DFT results

Bi2SeS3 [Cmc21]
functional: vdW-DF-cx
net moment: 0.00 μB per atom

ZnMg₂TeS₂ [#36]
functional: r2SCAN
net moment: 0.00 μB per atom